When sillenite Bi$_{12}$GeO$_{20}$ is calculated with HSEsol, the calculated energy band gap is 3.6 eV. Experiment gives it an optical gap of 3.2 eV (sillenite, single crystal, approximate, uncertainty 0.5 eV).
When orthoferrite YFeO$_{3}$ (on the r2SCAN+U structure) is calculated with G0W0 from r2SCAN+U, the calculated energy band gap is 3.9 eV. In experiments on it, the band gap is 2.6 eV (n-type).
When 1T-ZrS2 (P-3m1) is calculated with vdW-DF-cx, the calculated energy band gap is 0.7 eV. Experimentally, ZrS2 (P-3m1) has a band gap of 1.68 eV (n-type).
When orthorhombic Ta$_{3}$N$_{5}$ is calculated with HSE06 hybrid DFT, the calculated energy band gap is 2.3 eV.